First-principles data

LiTiF5 in C2/c, Nb_Ti center, growth conditions most conducive to defect formation; r2SCAN with HSE06 band edges (remark: further charges may be stable); formation energy with the Fermi level at midgap: -1.08 eV
double perovskite Sr2NdTaO6, W_Ta center; r2SCAN with HSE06 band edges (remark: further charges may be stable); zero-phonon transition energy for hole capture by the q = 0 defect: 4.14 eV
Ni2IrPt in R-3m; DFT (r2SCAN); principal EFG component V_zz at the Ir site: 7.27 ×10²¹ V/m²; Ir quadrupolar asymmetry parameter η_Q: 0.00
V2MoPd9 in P4/mmm; r2SCAN + spin-orbit coupling; MAE per unit volume: 0.35 MJ/m³; magnetocrystalline anisotropy energy: 0.13 meV per magnetic atom
cubic Laves phase PrPt2; hybrid DFT (HSE06); intrinsic charge-carrier density (n_i, 300 K): 1.4e+21 cm⁻³; intrinsic charge-carrier density (n_i, 600 K): 1.4e+21 cm⁻³; intrinsic charge-carrier density (n_i, 900 K): 1.6e+21 cm⁻³
Ba2MgPt in P3m1; r2SCAN+rVV10; plasma frequency: 0.83 eV; √⟨v_F²⟩: 2.88 ×10⁵ m/s; ρ_0 × λ: 225 ×10⁻¹⁶ Ω m²; minimum plasma frequency: 0.76 eV; Drude plasma energy (maximum over directions): 0.86 eV; ρλ along the most favorable axis: 216 ×10⁻¹⁶ Ω m²
CoRh2Pt8 in C2/m; DFT (r2SCAN); Co quadrupolar asymmetry parameter η_Q: 0.39; Rh quadrupolar asymmetry parameter η_Q: 0.02
Fe3CoP4 in Pm; r2SCAN + spin-orbit coupling; MAE per unit volume: 0.099 MJ/m³; magnetocrystalline anisotropy energy: 0.019 meV per magnetic atom